Simulation summary

thorium titanate (ThTi2O6) [C2/c, monoclinic], +1% uniaxial strain along [010], other dimensions held
functional: DFT-r2SCAN
mean nearest-neighbor separation: 1.962 Å
shortest bond length from Ti to its first coordination sphere: 1.868 Å
longest center-to-vertex distance in the Ti coordination polyhedron: 2.030 Å

Sr2TiHfO6 [I4/m, tetragonal]
functional: DFT-PBE
remark: doubtful
average electron effective mass: 0.79 m₀